Simulation summary

At the HSE06-D3(BJ) on r2SCAN+rVV10 geometries level, a bilayer of WSSe (S-W-Se from the bottom) on MoSSe (S-Mo-Se from the bottom) sliding from AbA BaB to AbA CbC stacking (sites lettered from the bottom, anions in capitals, strained to a common lattice) (remark: not checked against measurements) shows a change in the electrostatic potential discontinuity, top-side minus bottom-side vacuum of -13.7 mV and a switchable P_2D (half the absolute change in vertical dipole per area) of 0.061 pC/m.